First-principles data

Task: estimate the r2SCAN-D4//PBE0-D3(BJ) result for the gas-phase reaction Cu(dmap)2 + NH3 → Cu(NH2)(dmap) + Hdmap (dmap: 1-dimethylamino-2-propoxo) (remark: not checked against measurements).
Answer: reaction enthalpy at 298 K 104.5 kJ/mol

Task: estimate the CCSD(T)//ωB97X-D3(BJ) result for the insertion reaction IrCl(CO)3 + SiCl2 → Ir(SiCl3)(CO)3 in the gas phase (remark: the same calculation in ωB97M-V missed its lab check on transition metals' reaction enthalpies).
Answer: reaction enthalpy at 298 K -215.4 kJ/mol

Task: estimate the PW6B95-D3(BJ)//ωB97X-D3(BJ) result for the gas-phase reaction Hf(CH3)2Cp2 + B(OH)(OSiH3)2 → Hf(OB(OSiH3)2)(CH3)Cp2 + CH4 (second reactant: a molecular model of boron's hydroxyl; surface modeled: silica) (remark: not checked against measurements).
Answer: reaction enthalpy at 298 K -191.9 kJ/mol

Task: estimate the ωB97M-V//ωB97X-D3(BJ) result for the gas-phase reaction MoOF4 + SiF(OH)(OSiH3)2 → MoO(OSiF(OSiH3)2)F3 + HF (second reactant: a molecular model of a silanol beside a fluoride; surface modeled: silica) (remark: not checked against measurements; the new group bends back onto the metal, which a surface may not allow).
Answer: reaction enthalpy at 298 K -3.3 kJ/mol, Gibbs energy of reaction at 100 °C and 1 bar 21.0 kJ/mol, Gibbs energy of reaction at 200 °C and 1 bar 27.0 kJ/mol, Gibbs energy of reaction at 300 °C and 1 bar 32.8 kJ/mol and Gibbs energy of reaction at 400 °C and 1 bar 38.5 kJ/mol